Computed values

* monoclinic LiPa$_8$S$_{17}$ in #12: r²SCAN theoretical E$_g$ (with SOC) 0.00 eV
* tetragonal Ti$_2$FeNiIr$_2$Ga$_2$ in #115: r²SCAN ρ × λ (worst axis) 23.6 ×10⁻¹⁶ Ω m²
* Ag3Cd4 in Immm: r²SCAN wavelength of the reflectance dip 520 nm, dip reflectivity R$_{dip}$ 70 %
* monoclinic BaNi$_2$Sn$_2$ in #12: r²SCAN ρ × λ (worst axis) 23.8 ×10⁻¹⁶ Ω m²
* monoclinic NbS in #8: HSE06 theoretical bandgap 0.00 eV
* orthorhombic Ca$_3$Pd$_2$Au$_2$Ge$_4$ in #71: r²SCAN real part of the dielectric function at 633 nm -4.5, ε″(633 nm) 9.4
* monoclinic Ca$_2$CoPoO$_6$ in #14: r2SCAN+U shifted to the HSE06 gap theoretical optical absorption onset relative to E$_g$ 0.30 eV, direct optical absorption onset E$_{onset}$ at 10 μm⁻¹ 2.46 eV, coefficient of direct absorption for 589 nm light 3.3 per μm, η$_{max}$ of an ideal 0.5 μm thick solar cell (direct transitions only) 22.8 %
* monoclinic SrSi(PO$_4$)$_2$ in #12: r²SCAN average atomic basin volume of strontium from Bader analysis 17.3 Å³, average atomic basin volume of silicon from Bader analysis 2.4 Å³, average atomic basin volume of phosphorus from Bader analysis 2.7 Å³, average atomic basin volume of oxygen from Bader analysis 14.3 Å³
* orthorhombic Ti$_3$O$_3$N$_2$ in #63: r²SCAN effective mass of holes in the c direction 0.78 m_0, hole effective mass along the a axis 0.79 m_0, hole effective mass along [010] 1.7 m_0
* Ac3SbN2 in Cmcm: r2SCAN+rVV10 shifted to the HSE06 gap theoretical optical absorption onset relative to E$_g$ 0.16 eV, direct optical absorption onset E$_{onset}$ at 10 μm⁻¹ 2.09 eV, coefficient of direct absorption for 589 nm light 11 per μm, η$_{max}$ of an ideal 0.5 μm thick solar cell (direct transitions only) 26.2 %
* double perovskite LiLa$_2$OsO$_6$: HSE06 theoretical E$_g$ (direct) 2.40 eV
* tetragonal Ti$_{10}$CrSb$_5$ in #97: r²SCAN number of electrons in occupied 5p states per Sb atom 3.8, barycentre of the filled part of the Sb 5p band referenced to the Fermi energy -3.89 eV
* AgAu2 in Pnma: r²SCAN mean atomic volume 17.4 Å³/atom
* trigonal K$_2$IrCuH$_6$ in #164: r²SCAN splitting of the top two valence bands 0.00 eV
* monoclinic CaPb$_2$WO$_6$ in #14: r²SCAN zz component of the W electric-field-gradient tensor in its principal axis system -2.37 ×10²¹ V/m², asymmetry parameter of the electric field gradient at W 0.85
* monoclinic ordered Mg$_{0.5}$Cd$_{0.5}$Br$_2$ in #12: r2SCAN + spin-orbit coupling valence-band spin splitting 0.00 meV, valence-band spin-splitting strength α$_v$ 0.00 eV Å, conduction-electron spin splitting 0.00 meV, spin-splitting strength α in the conduction band 0.00 eV Å